DFT results

## rock-salt zinc monoxide (#225)
HSE06 hybrid DFT results
HSE06 conduction-band complexity factor: 1
me* (HSE06, lightest direction): 0.23 m_0
largest principal electron effective mass (HSE06): 0.23 m_0
assured Nv*K* for electrons (HSE06): 1
assured m*_DOS,e (HSE06): 0.23 m_0

## calcium magnesium cadmium oxide Ca₃MgCdO₅ (#8)
HSE06 hybrid DFT results
HSE06 conduction-band complexity factor: 1
me* (HSE06, lightest direction): 0.36 m_0
largest principal electron effective mass (HSE06): 0.40 m_0
minimum vertical separation between the two lowest conduction bands near the CBM (HSE06): 2.86 eV
assured Nv*K* for electrons (HSE06): 1
assured m*_DOS,e (HSE06): 0.38 m_0

## α-zinc(II) sulfate
HSE06 hybrid DFT results
HSE06 conduction-band complexity factor: 1
me* (HSE06, lightest direction): 0.45 m_0
largest principal electron effective mass (HSE06): 0.52 m_0
minimum vertical separation between the two lowest conduction bands near the CBM (HSE06): 1.91 eV
assured Nv*K* for electrons (HSE06): 1
assured m*_DOS,e (HSE06): 0.47 m_0

## Mg4ZnO5 (Cmc21)
HSE06 hybrid DFT results
HSE06 conduction-band complexity factor: 1
me* (HSE06, lightest direction): 0.35 m_0
largest principal electron effective mass (HSE06): 0.41 m_0
minimum vertical separation between the two lowest conduction bands near the CBM (HSE06): 1.05 eV
assured Nv*K* for electrons (HSE06): 1
assured m*_DOS,e (HSE06): 0.36 m_0

## magnetoplumbite-type strontium hexagallate
HSE06 hybrid DFT results
HSE06 conduction-band complexity factor: 1
me* (HSE06, lightest direction): 0.28 m_0
largest principal electron effective mass (HSE06): 0.32 m_0
minimum vertical separation between the two lowest conduction bands near the CBM (HSE06): 0.26 eV
assured Nv*K* for electrons (HSE06): 1
assured m*_DOS,e (HSE06): 0.29 m_0

## magnesium zinc oxide Mg₃ZnO₄ (#51)
HSE06 hybrid DFT results
HSE06 conduction-band complexity factor: 1
me* (HSE06, lightest direction): 0.33 m_0
largest principal electron effective mass (HSE06): 0.36 m_0
minimum vertical separation between the two lowest conduction bands near the CBM (HSE06): 2.42 eV
assured Nv*K* for electrons (HSE06): 1
assured m*_DOS,e (HSE06): 0.34 m_0

## calcium neodymium aluminum oxide CaNdAlO₄ (#62)
HSE06 hybrid DFT results
remark: without spin-orbit coupling
HSE06 conduction-band complexity factor: 1
me* (HSE06, lightest direction): 0.52 m_0
largest principal electron effective mass (HSE06): 0.54 m_0
minimum vertical separation between the two lowest conduction bands near the CBM (HSE06): 0.89 eV
assured Nv*K* for electrons (HSE06): 1
assured m*_DOS,e (HSE06): 0.52 m_0

## PbAs₂O₆ (#11)
HSE06 hybrid DFT results
HSE06 conduction-band complexity factor: 1.3
me* (HSE06, lightest direction): 0.50 m_0
largest principal electron effective mass (HSE06): 2.00 m_0
minimum vertical separation between the two lowest conduction bands near the CBM (HSE06): 0.00 eV
assured Nv*K* for electrons (HSE06): 1.3
assured m*_DOS,e (HSE06): 0.78 m_0

## calcium cadmium oxide Ca₄CdO₅ (#87)
HSE06 hybrid DFT results
HSE06 conduction-band complexity factor: 1
me* (HSE06, lightest direction): 0.41 m_0
largest principal electron effective mass (HSE06): 0.44 m_0
minimum vertical separation between the two lowest conduction bands near the CBM (HSE06): 2.64 eV
assured Nv*K* for electrons (HSE06): 1
assured m*_DOS,e (HSE06): 0.41 m_0

## tetragonal barium metatitanate (#99)
HSE06 hybrid DFT results
HSE06 conduction-band complexity factor: 2.3
me* (HSE06, lightest direction): 0.46 m_0
largest principal electron effective mass (HSE06): 9.45 m_0
minimum vertical separation between the two lowest conduction bands near the CBM (HSE06): 0.45 eV
assured Nv*K* for electrons (HSE06): 2.3
assured m*_DOS,e (HSE06): 1.18 m_0